## K2MnSn3O8 [R3m, rhombohedral]
DFT-HSE06 results
computed band gap: 2.22 eV

## ordered CdSe0.25S0.75 [Pmn21, orthorhombic]
r²SCAN+rVV10 results
density: 5.02 g/cm3
energy above the convex hull of competing phases: 2 meV atom⁻¹
cohesion energy: 2.93 eV per atom

## Mg2CdO3 [P-3m1, trigonal]
DFT-HSE06 results
computed band gap: 3.68 eV

## monoclinic LiYO2 [P21/c], (10-1) surface
DFT-r2SCAN results
surface energy: 0.82 J/m²

## Co3Al2Si [P4/mmm]
DFT-PBEsol results
site magnetic moment (max.): 0.49 μ_B
magnetisation μ0M: 0.20 T
Fermi-level spin polarization magnitude: 35 %
energy of the lowest non-ferromagnetic order relative to the ferromagnetic state: 15 meV per magnetic atom

## Ca3MoO6 [R-3, rhombohedral]
DFT-r2SCAN results
computed band gap: 2.98 eV

## Ta2V2C3 [C2/m, monoclinic]
DFT-r2SCAN results
ΔHf: -0.68 eV per atom

## NaCuS2 [Pnnm, orthorhombic]
DFT-r2SCAN results
ΔHf: -0.64 eV per atom

## RhSnTe [P21/c, monoclinic]
DFT-r2SCAN results
bulk modulus B: 102 GPa

## TlFeO3 [Pnma]
r²SCANh results
band gap calculated with the r2SCANh hybrid functional: 1.24 eV
offset of the lowest direct bandgap above the fundamental bandgap with the r2SCANh hybrid functional: 0.40 eV

## VCo [Pm-3m], (211) surface
DFT-r2SCAN results
E_vac − EF: 4.05 eV

## Li2MgSnS4 [I-4, tetragonal]
TASK results
computed TASK lowest direct band gap minus fundamental band gap: 0.03 eV

## Ca3SiBr2 [Immm, orthorhombic]
r²SCAN+rVV10 results
rigidity modulus: 20 GPa
Young's modulus: 50 GPa

## Hf2NiAl3 [R-3m, rhombohedral]
DFT-r2SCAN results
bulk modulus B: 140 GPa

## Ca2BiO2(AsO4) [Cmc21, orthorhombic]
r²SCAN+rVV10 results
density: 5.29 g/cm3
energy above the convex hull of competing phases: -31 meV atom⁻¹
cohesion energy: 5.05 eV per atom

## AgCdAlTe3 [C2221, orthorhombic], (010) surface plane
r²SCAN+rVV10 results
surface energy: 0.41 J/m²

## K4Sr(CN2)3 [Im-3m, cubic], (211) surface plane
r²SCAN+rVV10 results
remark: may be polar
surface energy: 0.95 J/m²

## wurtzite LiBr, (10-10) surface plane
DFT-r2SCAN results
surface energy: 0.20 J/m²

## Sm2RhGe2 [C2/m, monoclinic]
DFT-r2SCAN results
mean atomic volume: 21.6 Å3/atom

## ScPtBi [P4/nmm, tetragonal]
DFT-r2SCAN results
computed band gap: 0.00 eV

## Ba2SrTeO6 [R-3, rhombohedral]
DFT-r2SCAN results
ΔHf: -2.56 eV per atom

## Zr2CN [R-3m, rhombohedral]
DFT-r2SCAN results
net spin moment: 0.00 μ_B/atom

## Ca4Al6O13 [I-43m, cubic], (211) surface plane
DFT-r2SCAN results
surface energy: 1.45 J/m²

## Zr2Ge [I4/mcm, tetragonal]
DFT-r2SCAN results
bulk modulus B: 127 GPa

## cubic AlP
derived from diffusion Monte Carlo on cohesion (with LDA's fixed nodes) and from the RPA on formation and cohesion (on r²SCAN's orbitals) results
RPA underbinding in the cohesive energy: 0.10 eV per atom

## K3CoI5 [Pnma, orthorhombic]
r²SCAN+U+rVV10 results
computed minimum direct band gap: 2.46 eV

## sarcopside-type Ni3(PO4)2 [P21/c, monoclinic]
r²SCAN+U results
rigidity modulus: 63 GPa
Young's modulus: 160 GPa

## SrSbF5 [Pbcm, orthorhombic]
the RPA on formation and cohesion (on r²SCAN's orbitals) results
atomisation energy per atom within the random phase approximation (RPA): 4.30 eV per atom
RPA formation energy: -3.17 eV per atom

## Pd(AsF6)2 [P-1, triclinic]
r²SCAN+rVV10 results
bulk modulus B: 28 GPa

## AgBiSBr2 [Cmcm, orthorhombic]
r²SCAN+rVV10 results
mean atomic volume: 25.8 Å3/atom

## alpha-NbO2
DFT-HSE06 results
computed band gap: 1.50 eV
measured: band gap = 0.88 eV

## Sc4SbS3 [P63/mmc]
DFT-r2SCAN results
mean atomic volume: 19.4 Å3/atom